* La5V2O12 [C2]: r²SCAN+U highest phonon frequency 781 cm-1, highest longitudinal phonon frequency at gamma 780 cm-1, mean phonon frequency 313 cm-1, Debye temperature of the mean phonon frequency 600 K, widest phonon gap 0 cm-1, zero point energy 58.2 meV/atom
* Al₅Fe₂ [#194]: r2SCAN meta-GGA (remark: has imaginary modes; may be too low, without LO-TO splitting) highest phonon frequency 441 cm-1